Computed values

monoclinic HfO2 (P21/c), S on O's site next to interstitial Cu, charge +2, spin 1/2, on the O site with 3 Hf at a mean 2.08 Å, about C1 symmetry, nucleus: Hf with 7 O at 2.04 to 2.20 Å, 3.0 Å from the atom with the most spin
functional: PBEsol on HSE06 geometries
remark: hardly checked against measurements for such a metal; the isotropic part lacks core polarization
¹⁷⁷Hf Fermi contact hyperfine interaction: -3.24 MHz
¹⁷⁷Hf dipolar HFC A_dip (A∥ = A_iso + 2A_dip): 0.41 MHz